1. one Ti atom adsorbed on 4% biaxially tensile-strained free-standing pristine monolayer h-BN: r2SCAN+rVV10 (remark: this method missed its lab check) binding energy (at its deepest site, against the free atom, positive if bound) 1.05 eV, energy relative to the free atom (at the transition state for passing through) 2.17 eV, energy relative to bulk Ti (at its deepest site) 3.83 eV, energy relative to bulk Ti (at the transition state for passing through) 7.04 eV
2. α-quartz SiO2 in P3221, N on O's site next to interstitial Cu, charge +2, spin 1, about C1 symmetry, nucleus: Si with 3 O at 1.57 to 1.64 Å and 1 N at 1.77 Å, 1.77 Å from the atom with the most spin, mean of 2 alike: HSE06 (remark: the isotropic part lacks core polarization) principal ²⁹Si hyperfine value (smallest in size) 15.1 MHz, principal ²⁹Si hyperfine value (middle in size) 16.2 MHz, principal ²⁹Si hyperfine value (largest in size) 16.8 MHz
3. HfO₂ in space group Pca2₁ (No. 29), (011) film at -1% in-plane biaxial strain, single-domain switching, cross-plane oxygen motion through Pbcm: r2SCAN (remark: not checked against measurements) switching barrier 181.7 meV per formula unit, spontaneous polarization (half the charge switched along c) 68.2 μC/cm²
4. near-interface P_Si defect on a Si DB site (three N neighbors) in the SiO₂/Si₃N₄ stack, at a depth of 6.8 Å in amorphous Si₃N₄ from interface 1: r2SCAN (remark: one site in one model; the glass itself may hold the carrier; the same calculation in HSE06 missed its lab check) transition level above valence band of amorphous Si3N4 (+2/0) 0.97 eV, transition level above valence band of amorphous Si3N4 (0/-2) 2.62 eV
5. CuAl2 in I4/mcm, Al on Cu's site paired with interstitial Cu, lowest such form found: PBEsol + dilute-defect thermodynamics with r2SCAN vibrations (remark: not checked against measurements) log10 of the equilibrium concentration per lattice site at 400 °C (stoichiometric crystal) -9.0, log10 of the equilibrium concentration per lattice site at 400 °C (0.2 at.% excess Al) -8.4, log10 of the equilibrium concentration per lattice site at 400 °C (0.2 at.% excess Cu) -9.7
6. the reaction CHCHC* → CHC* + CH* on Rh(111) precovered with 4.0 N per nm², 1.01 nm² cell: optB88-vdW//rev-vdW-DF2 (remark: not checked against measurements) reaction energy (each species adsorbed separately) 0.29 eV
7. gaseous ZnMe(nPr), name: methyl(propyl)zinc: ωB97M-V//ωB97X-D3(BJ) C 2p share of the orbital emptied by vertical ionization 80 %, H 1s share of the orbital emptied by vertical ionization 9 %, C 2s share of the orbital emptied by vertical ionization 5 %, share of the orbital emptied by vertical ionization that lies outside the free atoms' occupied shells 4 %, root-mean-square radius of the orbital emptied by vertical ionization 2.1 Å
8. the gas-phase dissociative electron attachment e⁻ + ZnMe(vinyl) → ZnMe⁻ + C2H3: B2GP-PLYP-D3(BJ)//ωB97X-D3(BJ) (remark: not checked against measurements) thermochemical threshold energy at 0 K 2.70 eV